According to HSE06, Ag₂AuBr₈Sr (P2/m) has a computed energy band gap of 0.00 eV.